Calculated properties

wurtzite GaN, complex of an O atom occupying a N lattice site and a Mn atom occupying a Ga lattice site, charge +1, spin 2, about Cs symmetry, nucleus: Ga with 4 N at 1.94 to 1.97 Å, 3.18 Å from the atom with the most spin, mean of 2 alike by HSE06 (remark: the isotropic part lacks core polarization) => ⁶⁹Ga principal hyperfine coupling constant (smallest in magnitude) 15.4 MHz, intermediate-magnitude principal value of the ⁶⁹Ga hyperfine tensor 15.7 MHz, ⁶⁹Ga A-tensor eigenvalue of largest magnitude 19.2 MHz
zinc-blende GaAs in F-43m, Cr on Ga's site, charge 0, spin 3/2, about C3v symmetry, nucleus: Ga with 4 As at 2.44 to 2.46 Å, 3.97 Å from the atom with the most spin, mean of 3 alike by HSE06 (remark: the isotropic part lacks core polarization) => ⁶⁹Ga principal hyperfine coupling constant (smallest in magnitude) 14.7 MHz, intermediate-magnitude principal value of the ⁶⁹Ga hyperfine tensor 15.7 MHz, ⁶⁹Ga A-tensor eigenvalue of largest magnitude 16.0 MHz
alpha-Al2O3 in R-3c, Ga on Al's site next to N on O's site, charge +2, spin 1/2, about C1 symmetry, nucleus: Ga with 5 O at 1.82 to 2.13 Å, part of the defect, 2.64 Å from the atom with the most spin by HSE06 (remark: the isotropic part lacks core polarization) => ⁶⁹Ga principal hyperfine coupling constant (smallest in magnitude) -39.2 MHz, intermediate-magnitude principal value of the ⁶⁹Ga hyperfine tensor -44.6 MHz, ⁶⁹Ga A-tensor eigenvalue of largest magnitude -45.7 MHz
zinc-blende GaP, complex of a Si atom occupying a Ga lattice site and a Si atom occupying a Ga lattice site, charge +1, spin 1/2, about C2v symmetry, nucleus: Ga with 4 P at 2.34 to 2.37 Å, 3.86 Å from the atom with the most spin, mean of 2 alike by HSE06 (remark: the isotropic part lacks core polarization) => ⁶⁹Ga principal hyperfine coupling constant (smallest in magnitude) 227 MHz, intermediate-magnitude principal value of the ⁶⁹Ga hyperfine tensor 230 MHz, ⁶⁹Ga A-tensor eigenvalue of largest magnitude 255 MHz
β-Ga2O3 in C2/m, Ti on Ga's site, charge 0, spin 1/2, on the Ga site with 6 O at a mean 2.00 Å, about Cs symmetry, nucleus: Ga with 4 O at 1.83 to 1.86 Å, 3.45 Å from the atom with the most spin, mean of 2 alike by HSE06 (remark: rough, as it's sensitive to the k-mesh; the isotropic part lacks core polarization) => ⁶⁹Ga principal hyperfine coupling constant (smallest in magnitude) 7.98 MHz, intermediate-magnitude principal value of the ⁶⁹Ga hyperfine tensor 8.17 MHz, ⁶⁹Ga A-tensor eigenvalue of largest magnitude 9.83 MHz
c-In2O3, complex of a Ga atom occupying an In lattice site and a Ga atom occupying an In lattice site, charge +1, spin 1/2, on the In site with 6 O at a mean 2.18 Å and the In site with 6 O at a mean 2.19 Å, about C1 symmetry, nucleus: Ga with 6 O at 1.97 to 2.09 Å, part of the defect, 2.08 Å from the atom with the most spin by HSE06 (remark: the isotropic part lacks core polarization) => ⁶⁹Ga principal hyperfine coupling constant (smallest in magnitude) -52.0 MHz, intermediate-magnitude principal value of the ⁶⁹Ga hyperfine tensor -53.7 MHz, ⁶⁹Ga A-tensor eigenvalue of largest magnitude -54.7 MHz